Simulation summary

GaC (C2) / r²SCAN+rVV10 / formation energy 0.03 eV per atom
ZnAl$_2$TiS$_6$ (Cm, No. 8), without spin polarization / r²SCAN+rVV10 / formation energy -1.29 eV per atom
aluminum orthoborate (P2$_1$/c, No. 14) / DFT-r2SCAN / formation energy -2.92 eV per atom
Fe$_3$Pd (Fm-3m, No. 225) / DFT-r2SCAN / formation energy 0.01 eV per atom